First-principles data

## Si: silicon with 1 B added and 3 Si removed, in charge state −1, structure 33c2a7
DFT-r2SCAN results
relative energy (starting structure = 0): -2.57 eV